First-principles data

r2SCAN+rVV10 predicts that a surface Mo atom (bonded to 10 Mo, and to Br of the adsorbate; level with the adsorbate-free surface's top heavy atom; one of 2 alike) beside intact adsorbed HBr on bare Mo(110) (coverage 0.89 per nm²) (remark: at best metastable, as a reacted form is lower) has a d_min(Mo–Mo) of 2.67 Å, a d_max(Mo–Mo) of 3.17 Å and a substrate–adsorbate bond distance d(Mo–Br) of 2.77 Å.